With DFT-PBEsol, we obtain for the (0001) face of hexagonal LaH3O3 in P63/m, no. 176 (thickness t = 3.8 Å) an ionization potential of 6.01 eV.
Calculations on monoclinic Hf3Zr2N4 in C2/m, no. 12 with DFT-PBEsol yield a volume of 12.9 Å³/atom.
With HSE12s, we obtain for the (110) surface of ZrTaIr2 in P4/mmm (10.5 Å film) a density of states within about 0.2 eV of the Fermi level of 0.774 states/eV per atom.
Calculations on TiNb2B2 in P4/mbm with MACE-MPA-0 (machine-learned potential) yield a lowest optical phonon at the zone centre (negative if imaginary) of 162.8 cm⁻¹.
Calculations on Li6AsSb in P-6m2 with rVV10 yield a hole mass (harmonic mean over directions) of 0.419 m_e.
Calculations on the (10-10) face of hexagonal Zr2VCo3 in P63/mmc, no. 194 (thickness t = 13.0 Å) with HSEsol yield a work function of 3.55 eV.
Calculations on PbSn4SeTe4 in I4/mmm with DFT-PBEsol yield a lowest optical phonon at the zone centre (negative if imaginary) of 14.92 cm⁻¹.
With TM, we obtain for a nickel atom occupying a silver lattice site in rhombohedral Mg4Pt2Ag in R-3m, no. 166 (sublattice concentration 1/4) a density of states within about 0.4 eV of the Fermi level of 0.364 states/eV per atom.
With optB88-vdW, we obtain for a tungsten atom occupying a calcium lattice site in orthorhombic CaTi3Bi4 in Fmmm, no. 69 (sublattice concentration 1/4) a density of states within about 0.4 eV of the Fermi level of 0.590 states/eV per atom.
With PET-OMat-S (machine-learned potential), we obtain for the (100) face of tetragonal NpAs2 in P4/nmm, no. 129 (thickness t = 9.8 Å) a surface energy of 1.18 J/m2.
Calculations on hexagonal TaIrRh in P63/mmc, no. 194 with PET-OMAD-S (machine-learned potential) (remark: without LO-TO splitting) yield a highest zone-center phonon of 226 cm-1.
With SCAN+rVV10, we obtain for a neutral vacancy on the magnesium sublattice (8-fold site) in tetragonal Ba3SrMg4 in P4/mmm, no. 123 (supercell of 32 atoms) a density of states within about 0.4 eV of the Fermi level of 0.973 states/eV per atom.
Calculations on the (11-20) face of hexagonal Rb3OI in P63/mmc, no. 194 (thickness t = 7.7 Å) with HSEsol+SOC yield a computed smallest direct gap of 2.058 eV.
With SCAN+rVV10, we obtain for an indium atom occupying a cadmium lattice site (site 7 of 8) in trigonal Cd8SSe7 in P3m1, no. 156 (sublattice concentration 1/24) (remark: doubtful: it includes the strain energy of another functional's geometry) a substitution energy of 0.87 eV.
With r²SCAN+D3(BJ), we obtain for Hf2Se3 in P21/m a volume of 22.7 Å³/atom.
With DFT (r2SCAN), we obtain for trigonal FeCoNi4 in P3m1, no. 156 a formation energy of 0.00 eV/atom.